First-principles data

GGA-PBEsol run on Pb2HfSnO6 (space group P4/mmm) finished: Voigt–Reuss–Hill shear modulus = 89.03 GPa, polycrystalline Young's modulus (Hill) = 227.9 GPa, single-crystal elastic constant C11 = 320.9 GPa, single-crystal elastic constant C12 = 94.09 GPa, single-crystal elastic constant C13 = 98.60 GPa